{"formula": "B-for-Si substitution at the Σ5 (210)[001] symmetric tilt boundary in diamond-cubic Si", "case": "substitutional on Si, 0.8 Å off the boundary plane, supercell charge -1, area per solute 0.99 nm²", "xc": "DFT-r2SCAN", "remark": "not checked against measurements; no finite-size charge correction", "segregation energy ΔE_seg from a bulk Si substitutional site (negative if bound) [eV]": 0.01}